Simulation summary

formula	symmetry	theory	result
Ba1 O8 Sb2 Zr1	P-3m1	PBEsol0	lowest optical phonon frequency at Γ (imaginary shown as negative) -74.24 cm⁻¹
B1 In3 N5 Sc1	R3m	r2SCAN	electron effective mass m* 0.14 m_e